Calculated properties

crystal	case	theory	remark	initial-state Ga 1s binding-energy shift (relative to its element's mean in the defect-free film) [eV]	initial-state Ga 1s binding-energy shift (relative to the same atom without the defect) [eV]
amorphous InGaZnO4	Ga atom (bonded to 4 O; 3.55 Å from the defect) at an O vacancy holding one H (charge +1; as H on metal; the missing O was bonded to 2 In, 1 Ga and 1 Zn; nearest metals Ga at 1.7 Å, In at 2.4 Å, Zn at 2.6 Å, In at 2.8 Å and Zn at 3.2 Å)	DFT-r2SCAN	not checked against measurements; a learned potential made the glass; without the cell's charged background, about 0.2 eV higher per unit of positive charge; with the core hole its sign may differ	-0.12	-0.06